We ran r2SCAN+rVV10//rev-vdW-DF2 on the reaction RuCp(CO)* → Ru(CO)* + (Cp)* on Ru(10-15) (remark: the same calculation in rev-vdW-DF2 missed its lab check) and found that its forward activation barrier from the adsorbed reactant is 0.88 eV.

When the dissociation of adsorbed OOH into adsorbed O₂ and H on Rh(111) is calculated with optB88-vdW//rev-vdW-DF2 (remark: the same calculation in rev-vdW-DF2 missed its lab check; a bond is so stretched that an adsorbate may be little more than its pieces; the barrier may be far too high, as the path may not begin at the reactant's lowest pose; only an estimate, as no saddle converged), the forward activation barrier from the adsorbed reactant is 0.45 eV.

We ran optB88-vdW//rev-vdW-DF2 on Al(N(CH₃)₂)2Cl* decomposition to Al(N(CH₃)₂)2* + Cl* on the Al termination of RuAl(100) (remark: the same calculation in rev-vdW-DF2 missed its lab check) and found that its forward activation barrier from the adsorbed reactant is 0.71 eV and its ETS − E(gas-phase reactant) is -2.55 eV.

When the reaction CH3Cl* → CH3* + Cl* on Ru/Si-terminated CsCl-type RuSi(110) is calculated with rev-vdW-DF2 (remark: this method missed its lab check), the forward activation barrier from the adsorbed reactant is 1.22 eV and the ETS − E(gas-phase reactant) is 0.74 eV.

When the reaction SiCl2F2* → SiCl2F* + F* on Si-terminated PtSi(011) (axes b < a < c) is calculated with RPBE//rev-vdW-DF2 (remark: the reactant is unbound in this method, so this means little), the forward activation barrier from the adsorbed reactant is 1.01 eV.

When SiClOH* → SiOH* + Cl* on the Si-terminated (101̄1) surface of hexagonal MoSi₂ is calculated with RPBE//rev-vdW-DF2, the forward activation barrier from the adsorbed reactant is 0.36 eV.

When the fragmentation of surface-bound SiCl₂N(C(CH₃)(NCH₃))(CH₃) into SiCl₂ and N,N'-dimethylacetamidinate (Me-amd) adsorbates on MnP-type RhSi(011) with silicon termination (lattice constants b < a < c) (Me-amd: N,N'-dimethylacetamidinate) is calculated with optB88-vdW//rev-vdW-DF2 (remark: the same calculation in rev-vdW-DF2 missed its lab check), the forward activation barrier from the adsorbed reactant is 0.58 eV.

When the reaction SiBrCl3* → SiBrCl2* + Cl* on Si-terminated C49-TiSi2(021) (axes a < c < b) is calculated with r2SCAN+rVV10//rev-vdW-DF2 (remark: the same calculation in rev-vdW-DF2 missed its lab check), the forward activation barrier from the adsorbed reactant is 0.73 eV and the ETS − E(gas-phase reactant) is 0.34 eV.

We ran rev-vdW-DF2 on the reaction Ni(EtCp)2* → Ni(cyclo[C(CHCH3)CHCHCHCH])(EtCp)* + H* on Al/Ni-terminated NiAl(110) precovered with 12.2 Al per nm² (in-plane cell area 1.64 nm²) (remark: this method missed its lab check on clean surfaces' barriers) and found that its forward activation barrier from the adsorbed reactant is 1.12 eV and its ETS − E(gas-phase reactant) is -0.48 eV.

When NH₂* → NH* + H* on Mo(110) at a NH precoverage of 7.1 nm⁻² (in-plane cell area 1.12 nm²) is calculated with RPBE//rev-vdW-DF2 (remark: the layer has a lower arrangement that the search missed; the barrier may be too high, as the path starts above the reactants' lowest state; the layer rearranges into a lower form than its reference; the search may have missed a lower arrangement of the layer), the forward activation barrier from the adsorbed reactant is 0.63 eV and the ETS(covered) − ETS(clean), both relative to the gas phase is 0.30 eV.

When the reaction Ir(acac)(CO)2* → Ir(CH3C(O)CHC(CH2)O)(CO)2* + H* on Si-terminated IrSi(011) (axes b < a < c) (acac: acetylacetonate) is calculated with optB88-vdW//rev-vdW-DF2 (remark: the same calculation in rev-vdW-DF2 missed its lab check), the forward activation barrier from the adsorbed reactant is 0.45 eV and the ETS − E(gas-phase reactant) is -2.19 eV.

We ran optB88-vdW//rev-vdW-DF2 on CH₃N(C)CH₂* → CH₃NC* + CH₂* on Ir(111) (remark: the same calculation in rev-vdW-DF2 missed its lab check; the barrier may be too low, as DFT didn't follow the whole path) and found that its forward activation barrier from the adsorbed reactant is 0.78 eV.